Simulation summary

| compound | symmetry | system | theory | result |
|---|---|---|---|---|
| YFeB(100) | P4/nmm | film 3.5 angstroms in thickness | mBEEF | N(E) within ~0.2 eV of E$_F$ 0.911 states/eV per atom; spin polarization around the Fermi energy -18.07 %; highest spin moment of any atom 1.186 μ_B |
| Hf$_2$Mo$_2$C$_3$(001) | C2/m | film 15.6 angstroms in thickness | HSE12s | N(E) within ~0.2 eV of E$_F$ 0.351 states/eV per atom |
| ZrCu$_2$In(110) | Fm$\bar{3}$m | film 9.0 angstroms in thickness | DFT (PBEsol) | N(E) within ~0.2 eV of E$_F$ 0.503 states/eV per atom |
| Zr2C | R-3m | (11-20) surface, 5.0 Å film | r2SCAN+rVV10 | N(E) within ~0.2 eV of E$_F$ 0.897 states/eV per atom |